DFT results

Formula & Symmetry & Functional & ⟨q$_{Bader}$⟩(Y) [e] & ⟨q$_{Bader}$⟩(Rh) [e] & ⟨q$_{Bader}$⟩(Si) [e] \\
\hline
Y$_{3}$Rh$_{4}$Si$_{4}$ & #71 & r2SCAN meta-GGA & 1.79 & -1.35 & 0.01 \\